DFT results

Compound & Symmetry & Functional & Result \\
\hline
Tl₂CdUBr₈ & P2/m & r²SCAN+U & electron density of states mass 8.2 m_e; effective density of conduction states at 300 K 5.9e+20 per cm³; distance to the next conduction band of its spin 0.00 eV; distance to the conduction bottom of the other spin 1.01 eV; hole mass 3.2 m_e; hole density of states mass 2.7 m_e \\
Ru₂HfGa & P4/mmm & DFT (r2SCAN) & wavelength (dip in reflectance) 690 nm; reflectance (dip in reflectance) 37 % \\
C₄H₇CdN₃O₆S & P-1 & r²SCAN+rVV10 & gap slope with pressure -57.9 meV/GPa; calculated gap slope with log volume 1.43 eV; calculated least direct gap slope with log volume 1.50 eV; hydrostatic bulk modulus 24.8 GPa \\
SrCaCuSe₃ & Cmcm & r²SCAN+rVV10 & mean Bader basin volume (Sr) 19.2 Å³; mean Bader basin volume (Ca) 13.2 Å³; mean Bader basin volume (Cu) 14.4 Å³; mean Bader basin volume (Se) 33.3 Å³ \\
Ra₃PoSe₂ & P-3m1 & r²SCAN+rVV10 shifted to the HSE06 gap & refractive index at 589 nm (across c) 2.51; refractive index at 589 nm (along c) 2.50 \\
Sr₃WO₆ & P2₁/c & DFT (r2SCAN) & distance to the next valence band 0.00 eV \\
TiVCoAl & F-43m & DFT (r2SCAN) & net magnetic moment 0.75 μB/atom \\
CaReN₃ & C2/c & DFT (r2SCAN) & electron mass (at 11° from c) 1.4 m_e; electron mass (at 11° from the normal to the bc plane) 3.6 m_e; electron mass (along b) 4.3 m_e \\
La2NbO5 & I4/m & hybrid DFT (HSE06) & calculated band gap 2.48 eV \\
C₄H₈BF₄N₅ & P-1 & r²SCAN+rVV10 & electrons per atom (filled shells, C 2p) 2.3; band centre from the valence band top (filled shells, C 2p) -5.36 eV; electrons per atom (filled shells, H 1s) 0.6; band centre from the valence band top (filled shells, H 1s) -6.32 eV; electrons per atom (filled shells, B 2p) 0.8; band centre from the valence band top (filled shells, B 2p) -6.20 eV \\
CaYMg₄ & F-43m & DFT (r2SCAN) & formation energy -0.11 eV/atom \\
Ni₈GaAs₂ & Immm & DFT (r2SCAN) & nearest neighbours (Ni–As) 2.36 Å; nearest neighbours (Ni–Ga) 2.44 Å \\